DFT (r2SCAN) gives Sc3Mn3S8 (space group C2/m) a ratio of bulk modulus to shear modulus of 2.66, a longitudinal acoustic velocity of 5.95 km s⁻¹, a transverse elastic wave velocity vt of 2.98 km s⁻¹, a Debye-averaged speed of sound of 3.34 km s⁻¹, a Debye temperature θD of 362 K and a κL,min of 0.88 W/m-K.
DFT (r2SCAN) gives BaIn2Sn2 (space group I4/mmm) a Ba 5d partial density of states at the Fermi level per eV per Ba atom of 0.43, an In 5s partial density of states at the Fermi level per eV per In atom of 0.11, an In 5p partial density of states at the Fermi level per eV per In atom of 0.23, a Sn 5s partial density of states at the Fermi level per eV per Sn atom of 0.084 and a Sn 5p partial density of states at the Fermi level per eV per Sn atom of 0.41.
DFT (r2SCAN) gives Zn2AuHf (space group Cmcm) an unscreened free-electron (Drude) plasma energy of 4.15 eV, a lowest principal unscreened plasma frequency of 3.28 eV, a position of the lowest plasmon resonance of 13.85 eV, a solar-weighted absorptance of an optically thick sample of 42 %, a luminous transmittance T_lum for a 10 nm thin film of 22 % and a hyperbolic spectral bandwidth Δ(ħω) of 0.00 eV.
DFT (r2SCAN) gives La2PtAgGe4 (space group Amm2) an average QTAIM atomic volume of La of 22.9 Å3, an average QTAIM atomic volume of Pt of 23.4 Å3, an average QTAIM atomic volume of Ag of 20.4 Å3 and an average QTAIM atomic volume of Ge of 21.1 Å3.
DFT (r2SCAN) predicts that ordered Ba0.5Sr0.5RhIn2 (space group Amm2) has a DOS(EF) of 0.45 per eV per atom.
r²SCAN+rVV10 gives CoY7I12 (space group R-3) a 15 component of the elastic stiffness tensor in Voigt notation of -0.4 GPa.
r²SCAN+rVV10 shifted to the HSE06 gap predicts that MgHg3Te4 (space group I-42m) has a zero-frequency electronic refractive index of 3.10, an optical dielectric constant of 9.58, an index of refraction n for 589 nm light of 3.55, an optical anisotropy Δn in the long-wavelength limit of 0.014, a Δn(589 nm) of 0.040 and a lowest photon energy with direct absorption coefficient α_dir ≥ 1 μm⁻¹ of 0.84 eV.
r²SCAN+rVV10 predicts that AgY5Se8 (space group F-43m) has a ratio of bulk modulus to shear modulus of 4.15, a longitudinal acoustic velocity of 3.96 km s⁻¹, a transverse elastic wave velocity vt of 1.69 km s⁻¹, a Debye-averaged speed of sound of 1.91 km s⁻¹, a Debye temperature θD of 185 K and a κL,min of 0.43 W/m-K.
hybrid DFT (HSE06) predicts that Na4CrSbO6 (space group C2) has a theoretical minimum vertical gap between the valence and conduction bands of 4.25 eV and a theoretical band-gap energy (incl. SOC) of 4.20 eV.
DFT (r2SCAN) gives BiGa3Pt4Ca2 (space group P-4m2) a maximum ρλ over the transport axes of 33.1 ×10⁻¹⁶ Ω m².
DFT (r2SCAN) predicts that ordered Mg0.5Zn1.5Ni (space group P6/mmm) has a hyperbolic spectral bandwidth Δ(ħω) of 0.00 eV and a ⟨ε2^inter⟩ (800–2500 nm) of 30.
r²SCAN+U gives FeSb2O6 (space group P42/mnm) a Fe 3d orbital occupancy per atom of 6.1, a centroid of the occupied Fe 3d PDOS (EF = 0) of -3.31 eV, a Sb 5s orbital occupancy per atom of 0.7, a centroid of the occupied Sb 5s PDOS (EF = 0) of -10.32 eV, a Sb 5p orbital occupancy per atom of 1.1 and a centroid of the occupied Sb 5p PDOS (EF = 0) of -6.89 eV.
DFT (r2SCAN) gives ZnCu4La (space group F-43m) an average QTAIM atomic volume of La of 19.6 Å3, an average QTAIM atomic volume of Cu of 14.4 Å3 and an average QTAIM atomic volume of Zn of 16.7 Å3.
DFT (r2SCAN) predicts that Na2Cd(SeO4)2·2H2O (space group P21/c) has a main component Vzz of the EFG tensor at Se of -2.03 ×10²¹ V/m² and a ηQ(Se) of 0.57.
r²SCAN+rVV10 predicts that NaPmMgBr6 (space group P-31c) has an in-plane (ab) hole effective mass of 9.9 m0 and a c-axis hole effective mass of 0.80 m0.
r²SCAN+U gives TaNiSr4O8 (space group Cmmm) a ΘCW of 22 K.
r²SCAN+rVV10 predicts that lead(II) oxide (space group I4/m) has a conduction-band density-of-states effective mass of 0.81 m0, an electron effective density of states (Nc) at 300 K of 1.8e+19 per cm³, an energy of the next conduction band above the lowest one of 1.27 eV, a hole effective mass of 0.69 m0, a valence band DOS mass of 1.9 m0 and a VB effective density of states at 300 K of 6.7e+19 per cm³.
r²SCAN+U shifted to the HSE06 gap predicts that Mn4MgO4F6 (space group P1) has a zero-frequency electronic refractive index of 1.82, an optical dielectric constant of 3.31, an index of refraction n for 589 nm light of 1.87, an optical anisotropy Δn in the long-wavelength limit of 0.323, a Δn(589 nm) of 0.376 and an Abbe number Vd of 22.
DFT (r2SCAN) predicts that Hf2CoCaN4 (space group Cmcm) has an effective mass of electrons of 1.10 m0.
r²SCAN+rVV10 gives elpasolite ScNaCs2Br6 (space group Fm-3m) an energy offset between the first and second valence bands of 0.00 eV.
r²SCAN+SOC gives Ra2GeF8 (space group C2/m) a valence-band spin-splitting energy of 0.00 meV, an α (VB spin splitting) of 0.00 eV Å, a magnitude of the conduction-band spin splitting of 0.00 meV and a spin-splitting coefficient α for conduction electrons of 0.00 eV Å.
DFT (r2SCAN) gives MoFe2 (space group Fd-3m) a CIELAB lightness L* of 83, a redness (a*) of -2, a b* (CIELAB color) of 1 and a C*ab of 3.
DFT (r2SCAN) gives the 99Ru Mössbauer effect in Pt2RuLa5 (space group C2/m) a Ru IS vs. Ru metal of 0.39 mm/s, an eQV_zz(Ru) of -0.30 mm/s, a main component Vzz of the EFG tensor at Ru of -3.84 ×10²¹ V/m² and a ηQ(Ru) of 0.32.
DFT (r2SCAN) gives Co2RhPt3 (space group Cmmm) a mean net atomic charge of Co from Bader analysis of 0.62 e, a mean net atomic charge of Rh from Bader analysis of 0.12 e and a mean net atomic charge of Pt from Bader analysis of -0.45 e.
r²SCAN+rVV10 gives layered double perovskite CuCs4Sb2Cl12 a nearest-neighbour Cu–Cl distance of 2.32 Å, a nearest-neighbour Sb–Cl distance of 2.47 Å and a nearest-neighbour Cs–Cl distance of 3.57 Å.
hybrid DFT (HSE06) gives plutonium disulfide (space group P4/nmm) a theoretical band gap of 0.00 eV.
r²SCAN+rVV10 shifted to the HSE06 gap predicts that Fr2OHBr (space group P21/m) has a zero-frequency electronic refractive index of 1.68, an optical dielectric constant of 2.83, an index of refraction n for 589 nm light of 1.71, an optical anisotropy Δn in the long-wavelength limit of 0.012, a Δn(589 nm) of 0.016 and an Abbe number Vd of 41.
r²SCAN shifted to the HSE06 gap predicts that FrAmSe2O8 (space group P-1) has a lowest photon energy with direct absorption coefficient α_dir ≥ 1 μm⁻¹ of 3.47 eV, a theoretical absorption onset energy minus bandgap of 0.05 eV, a lowest photon energy with direct absorption coefficient α_dir ≥ 10 μm⁻¹ of 6.09 eV, a 589 nm absorption coefficient due to k-conserving transitions of 0.00 per μm and a photovoltaic efficiency limit of a 0.5 μm film from direct optical transitions of 0.7 %.
DFT (r2SCAN) predicts that Hf3Rb2OF12 (space group R-3m) has an energy offset between the first and second valence bands of 0.00 eV.
r²SCAN+U gives FeCuLa2O6 (space group P21/c) a K0 of 165 GPa.
DFT (r2SCAN) predicts that BiMg5 (space group Cmmm) has a DOS(EF) of 0.39 per eV per atom.
DFT (r2SCAN) predicts that Ga2Ir2Si (space group P-3m1) has an Ir 5d partial density of states at the Fermi level per eV per Ir atom of 0.46, a Ga 4s partial density of states at the Fermi level per eV per Ga atom of 0.058, a Ga 4p partial density of states at the Fermi level per eV per Ga atom of 0.19 and a Si 3p partial density of states at the Fermi level per eV per Si atom of 0.20.